First-principles data

Crystal, Symmetry, Functional, Enthalpy of formation [eV per atom]
LaCuHf2N4, #63, DFT (r2SCAN), -1.51
YCu4P2, #136, DFT (r2SCAN), -0.60
HgWO3F2, #11, DFT (r2SCAN), -2.05
CeGdAl2O6, #44, r²SCAN+U, -3.67
RbCuTiTe2Se, #11, r²SCAN+rVV10, -0.94
La2Rh4SnP3, #115, DFT (r2SCAN), -1.05
SrCaRuO4, #107, DFT (r2SCAN), -2.33
Zn2GaO2N, Cmc21, DFT (r2SCAN), -1.30
PbTiV2O8, #9, DFT (r2SCAN), -2.57
Zr2TaRu3, Cmmm, DFT (r2SCAN), -0.59
La2Rh2Sb, #71, DFT (r2SCAN), -0.98
Tl2MnZr2Se6, #12, r²SCAN+rVV10, -1.16
KGa3Cl8, #12, r²SCAN+rVV10, -1.48
Y4Si2O7S3, I41/amd, DFT (r2SCAN), -3.17
Rb2TlTiI6, #2, r²SCAN+U+rVV10, -1.18
Mn2O3F, #74, r²SCAN+U, -2.08